Computed values

Task: estimate the LAK result for a strontium substitutional on lanthanum in tetragonal LaPd2Ge2 [I4/mmm] (1 in 5) (remark: doubtful: it includes the strain energy of another functional's geometry).
Answer: substitution energy E_sub 0.9 eV

Q: What does r²SCAN give for monoclinic Sc5AlN6 [C2/m]?
A: The theoretical largest gap near EF is 0.559 eV and the theoretical energy gap between occupied and unoccupied states is 0.559 eV.

Task: estimate the GGA-PBE result for the (100) face of beta-gallium oxide [C2/m] (6.0 Å film).
Answer: IP 7.0 eV

Task: estimate the GGA-PBE result for rhombohedral MoSi7C8 [R3m].
Answer: mean density of states in a window of roughly ±0.4 eV centred on EF 0.144 states/eV per atom